formula, symmetry, case, theory, remark, highest spin magnetic moment among all atomic sites [Bohr magnetons]
CdCr2C, "Cm, monoclinic", 120° spiral magnetic order, rVV10, doubtful, 0.016